Calculated properties

ordered Si0.5Sn0.5 (P-6m2, hexagonal) | DFT-LDA | volume 26.2 Å³/atom
ordered Mg0.5Zn0.5O (R-3m, rhombohedral) | PBE+D3(BJ) | volume 9.6 Å³/atom